Simulation summary

crystal & space group & theory & remark & energy of mixing from Zn2GeSiN4 and Zn2SnSiN4 in the Pc structure [meV/atom] \\
\hline
ordered ZnSn$_{0.25}$Ge$_{0.25}$Si$_{0.5}$N$_2$ & P1 & LDA & doubtful: it includes the strain energy of another functional's geometry & 0.854 \\